DFT results

BaPt5 (space group P6/mmm) | HSE | net spin moment: 0.00 μB/atom
D03 Fe3Ni | r²SCAN | net spin moment: 2.35 μB/atom
Lu5S2 (space group C2/c) | r²SCAN | net spin moment: 0.00 μB/atom
NbPd9Cd2 (space group P4/mmm) | r²SCAN | net spin moment: 0.00 μB/atom